Calculated properties

We ran LAK on r2SCAN geometries on an In atom (bonded to 5 O; 3.09 Å from the defect) at interstitial H (charge -1; as H on metal; nearest metals In at 1.9 Å, In at 2.0 Å, Ga at 2.8 Å, In at 3.0 Å and In at 3.1 Å) in amorphous In-Ga-Zn oxide (In:Ga:Zn = 4:1:1) (remark: such values missed their lab check, which had only other elements; a learned potential made the glass; usually not the lowest form at this charge) and found that its C_Q (e²qQ/h) of ¹¹⁵In is -171 MHz. We ran ωB97M-V//ωB97X-D3(BJ) on electron-impact ion-pair formation from gas-phase HNCO giving H⁺ and NCO⁻ (parent molecule: isocyanic acid) (remark: not checked against measurements) and found that its thermochemical threshold at 0 K is 14.67 eV.